Simulation summary

crystal & symmetry & functional & colour CIELAB (L*) & colour CIELAB (a*) & colour CIELAB (b*) & colour CIELAB (C*) \\
\hline
manganese cobalt hydride MnCo$_3$H$_4$ & Pm$\bar{3}$m & r²SCAN & 82 & -1 & 3 & 3 \\
AgEuP & P6$_3$/mmc, #194 & r²SCAN & 70 & -3 & -7 & 8 \\
GaPt$_5$Mn & P4/mmm, #123 & r²SCAN & 82 & 1 & -1 & 2 \\
RhNb$_3$ & Pm$\bar{3}$n, #223 & r²SCAN & 85 & -2 & 0.00 & 2 \\
inverse perovskite SnSr$_3$O & - & r2SCAN+rVV10 & 65 & 0.00 & -4 & 4 \\
Al$_5$Ag$_5$Ca$_2$ & Pmmm, #47 & r²SCAN & 80 & -1 & -1 & 2 \\
Al$_2$Ga$_5$Mg$_2$ & P$\bar{1}$, #2 & r²SCAN & 90 & 3 & -2 & 4 \\
Zr3Ni2Ru & P4/mmm & r²SCAN & 74 & 3 & 3 & 4 \\
GaZn$_4$ & C2/m, #12 & r²SCAN & 90 & 1 & -1 & 1 \\
InAuY$_4$O & Cmcm, #63 & r²SCAN & 77 & 0.00 & 6 & 6 \\
Sn$_3$Pt$_2$IrLa$_3$ & P$\bar{6}$2m, #189 & r²SCAN & 74 & 5 & 0.00 & 5 \\
Hg$_{11}$K$_3$ & Immm, #71 & r²SCAN & 74 & 1 & -9 & 9 \\